| formula | space group | system | functional | result |
|---|---|---|---|---|
| Cs3KAg2F9 | P-3m1 | - | r²SCAN shifted to the HSE06 gap | refractive index at 589 nm (across c) 1.34; refractive index at 589 nm (along c) 4.14 |
| SrRu2IrGa4 | R-3m | - | r²SCAN | mean Bader charge (Sr) 1.38 e; mean Bader charge (Ru) -0.74 e; mean Bader charge (Ir) -1.01 e; mean Bader charge (Ga) 0.28 e |
| Na2Ca3PuO6 | C2/m | - | r²SCAN | distance to the next valence band of its spin 0.11 eV |
| KTlGa2I4 | P2/m | - | r²SCAN+rVV10 | field gradient Vzz (K) -0.40 ×10²¹ V/m²; field gradient's asymmetry (K) 0.01; quadrupole coupling size (K) 0.583 MHz; highest NQR line (K) 0.292 MHz; field gradient Vzz (Tl) -1.92 ×10²¹ V/m²; field gradient's asymmetry (Tl) 0.13 |
| MoAl3 | C2/m | - | r²SCAN | elastic constant (C46) -14.5 GPa |
| PuAu2Zn3 | P6/mmm | - | r²SCAN | nearest neighbours (Au–Zn) 2.69 Å; nearest neighbours (Pu–Au) 3.13 Å |
| CuAl2Br8 | C2/m | - | r²SCAN+U+rVV10 | nearest neighbours (Al–Br) 2.26 Å; nearest neighbours (Cu–Br) 2.46 Å |
| Sc2IrAl3 | R-3m | - | r²SCAN | field gradient Vzz (Sc) 0.31 ×10²¹ V/m²; field gradient's asymmetry (Sc) 0.00; quadrupole coupling size (Sc) 1.64 MHz; highest NQR line (Sc) 0.351 MHz; field gradient Vzz (Al) -1.68 ×10²¹ V/m²; field gradient's asymmetry (Al) 0.10 |
| Ba3CuPtO6 | C2/c | - | r²SCAN+SOC | orbital moments (spins along [1 0 0.38], Cu) 0.021 μB; orbital moments (spins along [−0.16 0 1], Cu) 0.021 μB |
| Y3Ru2Sn | P4/mmm | Sn-119 Mossbauer data | r²SCAN | isomer shift against CaSnO3 or SnO2 (Sn) 2.04 mm/s; quadrupole splitting (Sn) 0.57 mm/s; field gradient Vzz (Sn) -6.88 ×10²¹ V/m²; field gradient's asymmetry (Sn) 0.00 |
| NbPd15Zn4 | P4/mmm | - | r²SCAN | permittivity at 633 nm (ε1) -7.3; permittivity at 633 nm (ε2) 25 |
| NbAuGaAl | Pmmm | - | r²SCAN | formation energy -0.38 eV per atom |
| Tl2TbYS4 | P2/m | - | r²SCAN+rVV10 shifted to the HSE06 gap | refractive index at 589 nm (along a) 2.71; refractive index at 589 nm (along b) 2.71; refractive index at 589 nm (perpendicular to the ab plane) 2.81 |
| Ba2PtAuAl4 | Amm2 | - | r²SCAN | shear modulus 30.7 GPa; Young's modulus 78.3 GPa; Poisson ratio 0.27; density 6.45 g/cm³; hydrostatic bulk modulus 56.2 GPa; universal anisotropy index 1.1 |
| SrAl2Te4 | Cccm | - | r²SCAN+rVV10 | gap slope with pressure -39.1 meV/GPa; theoretical gap slope with log volume 1.09 eV; theoretical least direct gap slope with log volume 0.47 eV; hydrostatic bulk modulus 27.9 GPa |
| Cu5AuZn4 | P4/mmm | - | r²SCAN | absorption of a small sphere in water (400 to 700 nm) 28 μm²/μm³; absorption of a small sphere in water (700 to 1350 nm) 1.0 μm²/μm³ |
| C11H15NO3 | P-1 | - | r²SCAN+SOC | r2SCAN gap with the coupling 3.53 eV |
| CsAlH4 | Pnma | - | r²SCAN+SOC | r2SCAN gap with the coupling 5.51 eV |
| K2Ag2HfS4 | C222 | - | r²SCAN+SOC | valence spin splitting 10 meV; conduction spin splitting 0.00 meV |
| KTiVCl6 | C2/c | - | r²SCAN+U+rVV10 shifted to the HSE06 gap | refractive index at 589 nm (at 4° from c) 1.77; refractive index at 589 nm (along b) 1.85; refractive index at 589 nm (nearly perpendicular to the bc plane) 1.93 |
| Ag2PbMgF6 | P21/c | - | r²SCAN | mean Bader charge (Ag) 0.77 e; mean Bader charge (Pb) 1.60 e; mean Bader charge (Mg) 1.79 e; mean Bader charge (F) -0.82 e |
| NaTbO2 | I41/amd | - | r²SCAN | hydrostatic bulk modulus 96.0 GPa |
| MgAuZn | Cmcm | - | r²SCAN | unscreened plasma energy of free electrons 7.19 eV; least unscreened plasma energy over polarisations 5.32 eV; plasmonic quality −ε1/ε2 at 633 nm 0.47; sunlight absorbed by an opaque piece 25 %; daylight through a 10 nm film 21 %; mean interband ε2 from 800 to 2500 nm 30 |
| C8H11N3O4 | P21 | - | r²SCAN+rVV10 | elastic constant (C46) 2.1 GPa |